{"compound": "bare RuO2(110)", "system": "ordered monolayer of the alcohol C12H26O (R-OH → RO* + H*, R = dodecyl, H* on a surface anion), 2.55 molecules per nm², 1 per cell", "method": "BEEF-vdW on rev-vdW-DF2 geometries", "remark": "this kind of calculation missed its lab check; r2SCAN+rVV10's magnetism here may be an artefact; such changes were mostly too negative; without spin, though the layer may be magnetic", "work function difference (coated minus uncoated) [eV]": -0.74}
{"compound": "clean AlN(101̄0) surface", "system": "ordered monolayer of the carboxylic acid C9H18O2 (R-COOH → RCOO* + H*, R = octyl, H* on a surface anion), 2-molecule cell, 2.59 molecules/nm²", "method": "BEEF-vdW on rev-vdW-DF2 geometries", "remark": "this kind of calculation missed its lab check; such changes were mostly too negative", "work function shift ΔΦ on coating (vacuum-level step, excluding band bending) [eV]": -1.43}
{"compound": "clean h-La₂O₃(0001) surface", "system": "ordered monolayer of the sulfonic acid C6H6O3S (R-SO3H → RSO3* + H*, R = phenyl, H* on a surface anion), 2-molecule cell, 4.99 molecules/nm²", "method": "BEEF-vdW on rev-vdW-DF2 geometries", "remark": "this kind of calculation missed its lab check; such changes were mostly too negative; includes a rearrangement of the surface", "work function shift ΔΦ on coating (vacuum-level step, excluding band bending) [eV]": -1.24}
{"compound": "bare CoSi2(111), ending in a Si-Co-Si trilayer", "system": "ordered monolayer of the carboxylic acid C9H18O2 (R-COOH → RCOO* + ½ H2, R = octyl), 4.1 molecules per nm², 2 per cell", "method": "optB88-vdW on rev-vdW-DF2 geometries", "remark": "this kind of calculation missed its lab check; such changes were mostly too negative; noisy by about 0.05 eV", "work function difference (coated minus uncoated) [eV]": -2.57}
{"compound": "unmodified aluminum (111)", "system": "ordered monolayer of the phosphonic acid C11H25O4P (R-PO(OH)2 → RPO3H* + ½ H2, R = 11-hydroxyundecyl), 1-molecule cell, 3.63 molecules/nm²", "method": "rev-vdW-DF2", "remark": "this kind of calculation missed its lab check; such changes were mostly too negative; a thicker slab binds a little more weakly", "work function difference (coated minus uncoated) [eV]": -0.84}
{"compound": "bare m-ZrO₂(001) surface", "system": "ordered monolayer of the thiol C6H6S (R-SH → RS* + H*, R = phenyl, H* on a surface anion), 1-molecule cell, 3.73 molecules/nm²", "method": "BEEF-vdW on rev-vdW-DF2 geometries", "remark": "this kind of calculation missed its lab check; such changes were mostly too negative; the surface may rebuild to a lower form", "work function shift ΔΦ on coating (vacuum-level step, excluding band bending) [eV]": -0.96}
{"compound": "unmodified iridium (111)", "system": "ordered monolayer of the carboxylic acid C12H25NO2 (R-COOH → RCOO* + ½ H2, R = 11-aminoundecyl), 2-molecule cell, 4.49 molecules/nm²", "method": "r²SCAN+rVV10 on rev-vdW-DF2 geometries", "remark": "this kind of calculation missed its lab check; such changes were mostly too negative", "work function difference (coated minus uncoated) [eV]": -2.36}
{"compound": "fully OH-capped 4H-SiC(0001) surface, one OH per topmost Si", "system": "ordered monolayer of the silanetriol C11H24O3Si (O-H* + R-Si(OH)3 → O-Si(OH)2R* + H2O, R = undec-10-enyl), 2-molecule cell, 4.88 molecules/nm²", "method": "optB88-vdW on rev-vdW-DF2 geometries", "remark": "this kind of calculation missed its lab check; on the hexagonally stacked one of this polytype's two terraces; such changes were mostly too negative; the silanes aren't cross-linked; the uncoated slab has two close forms, which differ in work function", "work function shift ΔΦ on coating (vacuum-level step, excluding band bending) [eV]": 0.24}